{"formula": "zinc-blende InP", "sg": "F-43m", "case": "vacancy of In next to interstitial H, charge -1, spin 1/2, about Cs symmetry, nucleus: In with 4 P at 2.55 to 2.57 Å, 2.56 Å from the atom with the most spin", "xc": "DFT-HSE06", "remark": "the isotropic part lacks core polarization", "smallest-magnitude principal component of the indium-115 hyperfine interaction [MHz]": -100, "¹¹⁵In A-tensor principal component (middle in magnitude) [MHz]": -101, "largest-magnitude principal value of the ¹¹⁵In hyperfine tensor [MHz]": -105}
{"formula": "bixbyite In2O3", "case": "complex formed by Mo substituting for In and Mg substituting for In, charge +1, spin 1/2, on the In site with 6 O at a mean 2.18 Å and the In site with 6 O at a mean 2.19 Å, about C1 symmetry, nucleus: In with 6 O at 2.12 to 2.29 Å, 3.34 Å from the atom with the most spin", "xc": "DFT-HSE06", "remark": "the isotropic part lacks core polarization", "smallest-magnitude principal component of the indium-115 hyperfine interaction [MHz]": 230, "¹¹⁵In A-tensor principal component (middle in magnitude) [MHz]": 231, "largest-magnitude principal value of the ¹¹⁵In hyperfine tensor [MHz]": 247}
{"formula": "indium gallium zinc oxide (InGaZnO4)", "sg": "No. 10", "case": "complex formed by a Zn antisite on the Ga site and Hf substituting for In, Ga and Zn ordered in rows, charge +1, spin 1/2, on the In site with 6 O at a mean 2.19 Å, about Cs symmetry, nucleus: In with 6 O at 2.15 to 2.25 Å, 3.14 Å from the atom with the most spin", "xc": "DFT-HSE06", "remark": "the isotropic part lacks core polarization", "smallest-magnitude principal component of the indium-115 hyperfine interaction [MHz]": -12.3, "¹¹⁵In A-tensor principal component (middle in magnitude) [MHz]": -12.4, "largest-magnitude principal value of the ¹¹⁵In hyperfine tensor [MHz]": -13.6}